compound; symmetry; case; method; ionization energy [eV]
CdSnSb₂; R3m, #160; (112̄0) face, 4.7 Å thin film; DFT-PBE; 4.9
HfSiC₂; R3m, #160; (112̄0) face, 5.0 Å thin film; RPBE; 3.6
Al2NP; P3m1; (11-20) surface, 5.2 Å film; DFT-PBEsol; 5.4
WMoSe₄; Pmmn, #59; freestanding sheet, layer count 1; HSE06@PBE; 5.3
InBP₂; R3m, #160; (112̄0) face, 9.1 Å thin film; DFT (LDA); 5.0
corundum-type Ga₂O₃; -; (0001) face, 9.0 Å thin film; HSE06@PBE; 8.2
Sc₂AlN₃; Cmc2₁, #36; (100) face, 16.0 Å thin film; DFT-PBEsol; 2.7
ZnSiN₂; R3̄m, #166; (112̄0) face, 8.5 Å thin film; DFT-PBEsol; 5.3
In₂GaAs₃; Cc, #9; (010) face, 19.0 Å thin film; DFT-r2SCAN; 5.1
Li₄C₂PN₃; Amm2, #38; (110) face, 6.0 Å thin film; DFT-PBE; 4.7
HfTiO₄; P2/c, #13; (001) face, 10.2 Å thin film; r2SCAN+D3(BJ)-ATM; 7.1
InGa₂PSb₂; Imm2, #44; (010) face, 4.3 Å thin film; DFT-HSE06; 4.9
Cs2Se3; Cmc21; (100) surface, 12.2 Å film; PW91; 4.5
Mg₂ZnCl₆; C2/m, #12; freestanding sheet, layer count 1; DFT (LDA); 8.4
GaAl2N3; P3m1; (11-20) surface, 9.4 Å film; DFT-PBEsol; 5.7
In₂AlAs₃; P3m1, #156; (112̄0) face, 6.4 Å thin film; DFT-HSE06; 5.5